Computed values

## amorphous Ga-Zn mixed oxide with a molar Ga-to-Zn ratio of 1:1, O atom (bonded to 2 Ga and 1 Zn; 3.28 Å from the defect) (the higher in coupling of 2 such) at an O vacancy (charge +2; the missing O was bonded to 2 Ga and 1 Zn; nearest metals Ga at 2.0 Å, Ga at 2.4 Å, Zn at 2.7 Å, Ga at 3.5 Å and Ga at 3.7 Å)
r2SCAN results
remark: such values missed their lab check; a learned potential made the glass
¹⁷O quadrupolar coupling constant C_Q: 5.15 MHz
quadrupolar asymmetry parameter η_Q: 0.65

## a-In–Ga–Zn–O with cation ratio In:Ga:Zn = 1:4:1, O atom (bonded to 1 In, 2 Ga and 1 Zn; 2.54 Å from the defect) at interstitial H (charge -1; as H on metal; nearest metals Ga at 1.6 Å, Ga at 1.6 Å, Ga at 2.5 Å, Ga at 3.1 Å and Ga at 3.3 Å)
HSE06 on r2SCAN geometries results
remark: such values missed their lab check; a learned potential made the glass; usually not the lowest form at this charge; includes a lasting rearrangement of the glass
¹⁷O quadrupolar coupling constant C_Q: -2.75 MHz

## amorphous In-Ga mixed oxide with a molar In-to-Ga ratio of 2:1, O atom (bonded to 3 In and 1 Ga; to 3 In without the defect; 3.63 Å from the defect) at two interstitial H from a split H2 (charge 0; as one H on metal and a hydroxyl; the metals nearest to either H are In at 1.8 Å, Ga at 2.6 Å, In at 2.7 Å, In at 2.7 Å and In at 2.8 Å)
r2SCAN results
remark: such values missed their lab check; a learned potential made the glass
¹⁷O quadrupolar coupling constant C_Q: 3.17 MHz
quadrupolar asymmetry parameter η_Q: 0.47

## amorphous Ga-Zn mixed oxide with a molar Ga-to-Zn ratio of 2:1, O atom (bonded to 2 Ga and 1 Zn; 3.08 Å from the defect) at an O vacancy holding one H (charge +1; as H on metal; the missing O was bonded to 2 Ga and 2 Zn; nearest metals Zn at 1.9 Å, Ga at 1.9 Å, Zn at 2.4 Å, Ga at 2.4 Å and Zn at 3.4 Å)
LAK on r2SCAN geometries results
remark: such values missed their lab check; a learned potential made the glass
¹⁷O quadrupolar coupling constant C_Q: 4.82 MHz

## amorphous In-Ga mixed oxide with a molar In-to-Ga ratio of 1:5, O atom (bonded to 1 In and 2 Ga; 2.96 Å from the defect) at an O vacancy with two H 3.9 and 4.1 Å away (charge 0; as two H on metals; the missing O was bonded to 3 Ga; the metals nearest to the vacant site are Ga at 2.1 Å, Ga at 2.1 Å, Ga at 2.8 Å, Ga at 2.9 Å and Ga at 2.9 Å)
LAK on r2SCAN geometries results
remark: such values missed their lab check; a learned potential made the glass; includes a lasting rearrangement of the glass
¹⁷O quadrupolar coupling constant C_Q: 3.87 MHz

## amorphous In-Ga-Zn oxide (In:Ga:Zn = 10:1:1), O atom (bonded to 4 In; 3.50 Å from the defect) at an O vacancy (charge +2; the missing O was bonded to 3 In and 1 Zn; nearest metals In at 2.0 Å, Zn at 2.2 Å, In at 2.2 Å, In at 2.9 Å and Zn at 3.1 Å)
HSE06 on r2SCAN geometries results
remark: such values missed their lab check; a learned potential made the glass; includes a lasting rearrangement of the glass
¹⁷O quadrupolar coupling constant C_Q: 1.95 MHz

## a-In–Ga–Zn–O with cation ratio In:Ga:Zn = 2:1:3, O atom (bonded to 2 In and 1 Zn; 2.95 Å from the defect) at an O vacancy (charge +2; the missing O was bonded to 2 In and 1 Zn; nearest metals Zn at 2.3 Å, In at 2.3 Å, In at 2.8 Å, In at 3.1 Å and In at 3.2 Å)
HSE06 on r2SCAN geometries results
remark: such values missed their lab check; a learned potential made the glass
¹⁷O quadrupolar coupling constant C_Q: 4.59 MHz

## amorphous In-Ga-Zn oxide (In:Ga:Zn = 2:3:1), O atom (bonded to 3 In; to 3 In and 1 Zn without the defect; 3.38 Å from the defect) at an O vacancy with one H 2.9 Å away (charge -1; as H on metal; the missing O was bonded to 2 In and 2 Ga; the metals nearest to the vacant site are Zn at 0.9 Å, In at 2.2 Å, In at 2.4 Å, Ga at 2.6 Å and Zn at 3.4 Å)
r2SCAN results
remark: such values missed their lab check; a learned potential made the glass; metals trap two of the electrons, and in HSE06 such forms are almost never as stable as charge +1
¹⁷O quadrupolar coupling constant C_Q: 5.95 MHz
quadrupolar asymmetry parameter η_Q: 0.38